DFT results

When tetragonal Rh4Y3Ca [P4/mmm] is calculated with r2SCAN, the wavelength of the dip in R(λ) is 450 nm and the reflectance at the dip is 32 %.
We ran r2SCAN+rVV10 on monoclinic Ba3PI2 [C2/m] and found that its density of states at the Fermi level is 0.41 per eV per atom.
When trigonal IrGaBaO6 [P312] is calculated with r2SCAN, the elastic modulus c11 is 172 GPa, the elastic modulus c12 is 93.4 GPa, the elastic modulus c13 is 46.4 GPa, the elastic modulus c33 is 94.5 GPa, the elastic modulus c44 is 28.7 GPa and the elastic modulus c15 is -18.4 GPa.
When Tutton's salt Cs2Mg(SO4)2·6H2O is calculated with r2SCAN, the H–O nearest-neighbor distance is 0.98 Å, the S–O nearest-neighbor distance is 1.48 Å, the Mg–O nearest-neighbor distance is 2.05 Å and the Cs–O nearest-neighbor distance is 3.05 Å.
We ran r2SCAN+U on BaErMn2O5 [P4/nmm] and found that its G is 74.0 GPa, its Young's modulus (Y) is 187 GPa, its Poisson's ratio is 0.27, its ρ is 7.05 g/cc, its bulk modulus under hydrostatic loading is 124 GPa and its A^U is 0.81.
When CaNi2Ge [P63/mmc] is calculated with r2SCAN, the G is 40.7 GPa, the Young's modulus (Y) is 105 GPa, the Poisson's ratio is 0.29, the ρ is 5.49 g/cc, the bulk modulus under hydrostatic loading is 75.6 GPa and the A^U is 2.4.
We ran r2SCAN on MgTiNiPt [F-43m] and found that its fractional change in magnetic moment per fractional change in volume is 1.23 and its bulk modulus under hydrostatic loading is 155 GPa.
We ran r2SCAN on orthorhombic BeZnSe2 [Pmn2_1] and found that its G is 40.7 GPa, its Young's modulus (Y) is 103 GPa, its Poisson's ratio is 0.26, its ρ is 4.87 g/cc, its bulk modulus under hydrostatic loading is 71.3 GPa and its A^U is 0.55.
We ran r2SCAN+rVV10 on rhombohedral Mn2Se3 [R-3m] and found that its wavelength of the dip in R(λ) is 400 nm and its reflectance at the dip is 26 %.
When trigonal Sn2Au2LaBa [P-3m1] is calculated with r2SCAN, the magnetic moment per atom is 0.10 Bohr magnetons per atom.
When trigonal Tl2IrNaH6 [P-3m1] is calculated with HSE06, the theoretical smallest valence-to-conduction band separation at the same k-point is 3.17 eV, the theoretical energy gap including spin-orbit interaction is 2.78 eV and the theoretical smallest direct gap including spin–orbit coupling (SOC) is 3.11 eV.
When trigonal MnCsSbCl6 [P312] is calculated with r2SCAN+U+rVV10, the θ_CW is -1.6 K.
We ran HSE06 on triclinic C12H8BrClN2O4 [P-1] and found that its theoretical smallest valence-to-conduction band separation at the same k-point is 3.35 eV and its theoretical energy gap including spin-orbit interaction is 3.23 eV.
We ran r2SCAN on SrPt [Cmcm] and found that its lightness (L*) is 70, its a* is 3, its CIE b* is -5 and its C* is 6.
When orthorhombic AlNS2Cl4 [Pnma] is calculated with r2SCAN+rVV10, the m*_DOS (electrons) is 14 m₀, the conduction band effective density of states N_c at room temperature is 1.3e+21 per cm³, the energy difference between the first and second conduction bands is 0.00 eV, the hole mass is 3.5 m₀, the m_h* (DOS) is 6.9 m₀ and the hole effective density of states (Nv) at room temperature is 4.6e+20 per cm³.
When triclinic MnC6O6N2H6S2F6 [P-1] is calculated with r2SCAN+U+rVV10, the m*_h,a is 1.9 m₀.
We ran r2SCAN on ZrFeAl2 [P21/m] and found that its electric field gradient V_zz at Al is 1.62 ×10²¹ V/m², its electric field gradient asymmetry η at the aluminum nucleus is 0.22, its modulus of the aluminum nuclear quadrupole coupling e²Qq/h is 5.73 MHz and its maximum aluminum nuclear quadrupole resonance (NQR) frequency is 1.70 MHz.
When rhombohedral Nb3Ta4 [R-3m] is calculated with r2SCAN, the formation energy per atom is 0.00 eV/atom.
We ran r2SCAN on cubic IrLiRb2F6 [Fm-3m] and found that its CBM effective mass is 3.00 m₀.
When monoclinic VPaKO5 [C2/c] is calculated with r2SCAN, the magnetic moment per atom is 0.12 Bohr magnetons per atom.
When orthorhombic Rh3Nd2Ge5 [Ibam] is calculated with r2SCAN, the average Bader volume of Nd is 19.2 Å^3, the average Bader volume of Rh is 19.5 Å^3 and the average Bader volume of Ge is 17.3 Å^3.
We ran r2SCAN on monoclinic BaNaP3O6N3H3 [C2/m] and found that its energy above the convex hull is 0.0 meV per atom, its cohesive energy of the solid is 4.84 eV/atom and its ρ is 3.27 g/cc.
We ran r2SCAN on rhombohedral CoMn3Mo2 [R-3m] and found that its elastic modulus c11 is 300 GPa, its elastic modulus c12 is 62.4 GPa, its elastic modulus c13 is 105 GPa, its elastic modulus c33 is 400 GPa, its elastic modulus c44 is 122 GPa and its elastic modulus c14 is 9.4 GPa.
We ran r2SCAN on orthorhombic Al10Ir2Sr [Cmcm] and found that its Ir–Al nearest-neighbor distance is 2.59 Å, its shortest Al–Al distance is 2.67 Å and its Sr–Al nearest-neighbor distance is 3.20 Å.
When orthorhombic Pu2O9As2 [C222_1] is calculated with r2SCAN+U, the mean Bader effective charge Q_B of Pu is 2.63 e, the mean Bader effective charge Q_B of As is 2.88 e and the mean Bader effective charge Q_B of O is -1.22 e.
When monoclinic InIrMg4 [C2/c] is calculated with r2SCAN, the DOS(E_F) (with SOC) is 0.42 per eV per atom.
We ran r2SCAN+rVV10 on monoclinic CuBr2·4H2O [P2_1/c] and found that its rate of change of the band gap with pressure is -68.7 meV/GPa, its theoretical derivative of the band gap with respect to ln V is 1.52 eV, its theoretical derivative of the smallest direct gap with respect to ln V is 1.37 eV, its fractional change in magnetic moment per fractional change in volume is 0.10 and its bulk modulus under hydrostatic loading is 22.1 GPa.
We ran HSE06 on Rb2Pd3S4 [Fddd] and found that its theoretical smallest valence-to-conduction band separation at the same k-point is 2.42 eV and its theoretical energy gap including spin-orbit interaction is 2.29 eV.
We ran r2SCAN+rVV10 on triclinic C16H30Si2 [P-1] and found that its energy above the convex hull is 123 meV per atom, its cohesive energy of the solid is 4.34 eV/atom and its ρ is 1.08 g/cc.
When tetragonal In2FeLa6 [I4/mmm] is calculated with r2SCAN, the occupation n_5d per La atom is 2.2, the band center ε_5d − E_F of occupied La states is -1.34 eV, the occupation n_4f per La atom is 0.2, the band center ε_4f − E_F of occupied La states is -1.16 eV, the occupation n_3d per Fe atom is 6.9 and the band center ε_3d − E_F of occupied Fe states is -1.92 eV.
When monoclinic Sr2MgO6H6 [P2_1/c] is calculated with r2SCAN, the modulus of the magnesium nuclear quadrupole coupling e²Qq/h is 7.66 MHz and the maximum magnesium nuclear quadrupole resonance (NQR) frequency is 2.15 MHz.
We ran r2SCAN+U on triclinic Ti4Y3CaO12 [P1] and found that its G is 85.2 GPa, its Young's modulus (Y) is 221 GPa, its Poisson's ratio is 0.30, its ρ is 4.96 g/cc, its bulk modulus under hydrostatic loading is 181 GPa and its A^U is 0.11.